{"compound": "low-density amorphous InGaZnO4 (4.75 g/cm³)", "system": "H atom (of a hydroxyl; nearest O at 0.974 and 2.06 Å; its O has Zn at 1.95 Å (which has 3 O), In at 2.13 Å (4 O)) at an O vacancy holding two H (charge +2; as one H on metal and a hydroxyl; the missing O was bonded to 2 In and 1 Ga; nearest metals Ga at 1.7 Å, In at 2.0 Å, In at 2.3 Å, In at 3.6 Å and Zn at 4.6 Å)", "method": "LAK on r2SCAN geometries", "remark": "such values missed their lab check, which had only other elements; a learned potential made the glass", "C_Q (e²qQ/h) of ²H [MHz]": 0.270, "EFG asymmetry parameter η": 0.07}